MnCo2CuInSi (space group P3m1, no. 156)
functional: PET-OMat, harmonic, on a structure that the potential relaxed and DFT didn't
lowest optical phonon at Γ (negative if imaginary) by a learned potential: 13 cm⁻¹
highest phonon at Γ without the LO shift by a learned potential: 326 cm⁻¹
lowest phonon among the waves that double the cell (negative if imaginary) by a learned potential: 6 cm⁻¹
most imaginary phonon (negative, or 0 if there is none) by a learned potential: 0 cm⁻¹
top of the phonon spectrum by a learned potential: 350 cm⁻¹
mean phonon frequency by a learned potential: 197 cm⁻¹

Li5Fe3(PO4)4 (space group P2_1/c, no. 14)
functional: r²SCAN+U
volume: 10.3 Å³ per atom

LaBi3O6 (space group P1, no. 1)
functional: r²SCAN+rVV10
density: 8.21 g/cm³
energy above competing phases: 47 meV/atom
cohesive energy: 4.83 eV/atom

Li2SrIn2Ge2 (01-15) (space group R-3m, no. 166)
functional: DFT (r2SCAN)
work function: 3.61 eV

LaScC2 (space group C2/m, no. 12)
functional: DFT (r2SCAN)
calculated band gap: 0.00 eV

VPd5 (space group Cmmm), double counting: fixed, bands: pbesol, kelvin: 600
functional: PBEsol+DMFT at 600 K with a fixed double counting, paramagnetic
paramagnet's gap by DMFT: 0.0 eV
mass enhancement by DMFT: 1.48
electronic heat capacity coefficient γ by DMFT, per formula unit: 24.9 mJ/(mol K²)
paramagnet's largest lasting local moment along one axis by DMFT: 0.86 μB
largest instantaneous local moment along one axis by DMFT: 2.06 μB

KLaSi (space group P2_1/m, no. 11)
functional: DFT (r2SCAN)
volume: 42.4 Å³ per atom

PmP2O6Br (space group C2/m)
functional: r²SCAN+rVV10
volume: 15.4 Å³ per atom

chalcopyrite BeSiAs2
functional: derived from diffusion Monte Carlo on cohesion (with LDA's fixed nodes) and from the RPA on formation and cohesion (on r²SCAN's orbitals)
shortfall of the RPA's cohesive energy: 0.12 eV per atom

La2SbO5 (space group Pc)
functional: r²SCAN+rVV10
energy of formation: -2.98 eV per atom

MgBO2F (space group Pbca, no. 61)
functional: DD-r²SCANH
excess of the least direct gap over the band gap by DD-r2SCANH: 0.27 eV

W2Tc2H3 (space group Pbam, no. 55)
functional: DFT (r2SCAN)
energy of formation: 0.06 eV per atom